Crystal  Case  Method  Remark  Highest occupied level relative to that of the polar Pca2_1 film, aligned at the anions [eV]  CBO with respect to the polar Pca21 film, aligned at the anions [eV]
vacancy-compensated Gd-doped HfO2 (monoclinic, P21/c) with 12.5% Gd on cation sites and 3.12% vacancies on O sites  clamped to the polar phase's (001) plane at 0% biaxial strain, in its own lowest orientation, one quasi-random Hf28Gd4O62 cell  HSE06 on r2SCAN+rVV10 geometries  not checked against measurements; 4f levels left out  -0.05  -0.09
polar orthorhombic (Pca21) Hf0.5Zr0.5O2 with N on 3.12% of the anion sites and compensating vacancies on 1.56% of the O sites  clamped to the polar phase's (111) plane at -2% biaxial strain, in its own lowest orientation, one quasi-random Hf16Zr16O61N2 cell  HSE06 on r2SCAN+rVV10 geometries  not checked against measurements  0.02  0.00